We ran r2SCAN on Mg2InSb2 (P-3m1) and found that its net magnetization is 0.00 μB/atom.
We ran r2SCAN on Ni2Sc2Zr (C2/m) and found that its net magnetization is 0.08 μB/atom.
We ran r²SCAN+rVV10 on Zn3BeO4 (P-43m) and found that its net magnetization is 0.00 μB/atom.
When BiGe12Sc3Se18 (R-3) is calculated with r²SCAN+rVV10, the net magnetization is 0.00 μB/atom.
When CsCuTeS7 (P21) is calculated with r²SCAN+rVV10, the net magnetization is 0.00 μB/atom.
We ran r2SCAN on Sn5As6 (C2/m) and found that its net magnetization is 0.00 μB/atom.
When ZrGeSi (Cmcm) is calculated with r2SCAN, the net magnetization is 0.00 μB/atom.
We ran r2SCAN on Ge4O12Sr2Th (P4/nbm) and found that its net magnetization is 0.00 μB/atom.
We ran r2SCAN on KCuZrTeSe2 (P21/m) and found that its net magnetization is 0.00 μB/atom.
We ran r2SCAN on O9Pr2Ti3 (Pnma) (remark: 4f moments left out) and found that its net magnetization is 0.00 μB/atom.
When barium zincate (P3121) is calculated with r²SCAN+U, the net magnetization is 0.00 μB/atom.
When B6ScZr2 (R-3m) is calculated with r2SCAN, the net magnetization is 0.00 μB/atom.
When Hg2Ru6Ta11 (I4/mmm) is calculated with r2SCAN, the net magnetization is 0.00 μB/atom.
When Nb4S8Y (P63/mmc) is calculated with r2SCAN (remark: the magnetic order is undecided), the net magnetization is 0.04 μB/atom.
When In2O5Si (P21/c) is calculated with r2SCAN, the net magnetization is 0.00 μB/atom.
When dicobalt silicide (I4/mcm) is calculated with r2SCAN, the net magnetization is 0.00 μB/atom.